Within r2SCAN+rVV10, SnTa2O7 in Pnna (no spin) is found to have a crystal density of 8.30 g cm⁻³ and a cohesive energy Ec of 6.71 eV per atom. MnGe in P6₃/mmc, #194 was studied in DFT-r2SCAN, where its cell volume per atom equals 16.3 Å³ per atom. Within r2SCAN+rVV10, La₂Mo₂Te₅ in Pmma, #51 is found to have a crystal density of 7.26 g cm⁻³, an energy relative to competing phases of 103 meV atom⁻¹, a cohesive energy Ec of 4.72 eV per atom and a total density of states (TDOS) at EF of 0.30 per eV per atom. Hf₃MoAs₆ in Pmc2₁, #26 was studied in r2SCAN+rVV10, where its crystal density equals 9.79 g cm⁻³, its energy relative to competing phases equals 48 meV atom⁻¹, its cohesive energy Ec equals 5.22 eV per atom and its total density of states (TDOS) at EF equals 0.21 per eV per atom. Co₂Au₂Se₅ in C2/m, #12 was studied in r2SCAN+rVV10, where its cell volume per atom equals 18.7 Å³ per atom. SrI₂ in Pnnm, #58 was studied in DFT-r2SCAN, where its total magnetic moment per atom equals 0.00 μ_B/atom. Within r2SCANh, Cs₃Bi₂Cu₃S₆ in C2/m, #12 is found to have a total magnetic moment per atom of 0.00 μ_B/atom. Within r2SCAN+rVV10, Pb₃ZrO₅ in I4mm, #107 is found to have a cell volume per atom of 17.6 Å³ per atom. Within r2SCAN+U, Lu₄FeSbO₁₀ in Pm, #6 is found to have a crystal density of 8.60 g cm⁻³ and an energy relative to competing phases of 38 meV atom⁻¹. In experiments on B2O3 (phase not stated), the mean surface energy is 0.096 J/m² (solid). The (310) surface plane of B₂O₃-II was studied in DFT-r2SCAN, where its γ_surf equals 0.82 J m⁻². Within DFT-r2SCAN, CaZnHf₂N₄ in P2/m, #10 is found to have an enthalpy of formation of -1.48 eV per atom. BaSe₃ in P4̄2₁m, #113 was studied in diffusion Monte Carlo on cohesion (with LDA's fixed nodes, against r2SCAN), where its DMC correction to the cohesive energy equals 0.02 eV per atom. Within DFT-r2SCAN, ZrF₄ in P2₁/c, #14 is found to have a total magnetic moment per atom of 0.00 μ_B/atom. Within DFT-r2SCAN, Co₂B in I4/mcm, #140 is found to have a shear modulus μ of 133 GPa and a Young's modulus E of 344 GPa. Within DFT-r2SCAN, CuMoO₄-III is found to have a crystal density of 5.56 g cm⁻³, an energy relative to competing phases of -8 meV atom⁻¹ and a cohesive energy Ec of 5.11 eV per atom. MnSe in P4/nmm was studied in DFT-r2SCAN, where its largest atom-resolved magnetic moment equals 4.11 μB, its net magnetization equals 0.00 T and its lowest energy among non-FM spin configurations, referenced to FM equals -352.5 meV per magnetic atom. Within DFT-PBEsol, PdVSe₄ in P3̄m1, #164 is found to have a shear modulus μ of 21 GPa and a Young's modulus E of 55 GPa. Within r2SCAN+rVV10, GeSeS in I2₁2₁2₁, #24 is found to have a cell volume per atom of 25.2 Å³ per atom. Heusler ScCo₂Ga (treated as non-magnetic) was studied in DFT-r2SCAN, where its cell volume per atom equals 12.9 Å³ per atom. CaHg₃As₆O₁₈Br₂ in P1, #1 was studied in r2SCAN+rVV10, where its cell volume per atom equals 14.3 Å³ per atom. W₂Si₂O₇ in C2/m, #12 was studied in r2SCAN+U, where its enthalpy of formation equals -2.37 eV per atom. Experimentally, Ge (P43212) has a bulk modulus of 76 GPa (Ge-III, st12, pressure derivative fixed at 5, compression). Ge in P43212 was studied in DFT-r2SCAN, where its B0 equals 63 GPa. Within r2SCAN+rVV10, Cd2Ga3P3Se2 in Imm2 (no spin) is found to have an enthalpy of formation of -0.55 eV per atom. ZrNiCu₂ in Cmcm, #63 was studied in DFT-r2SCAN, where its crystal density equals 8.23 g cm⁻³, its energy relative to competing phases equals 70 meV atom⁻¹, its cohesive energy Ec equals 4.74 eV per atom and its total density of states (TDOS) at EF equals 0.58 per eV per atom.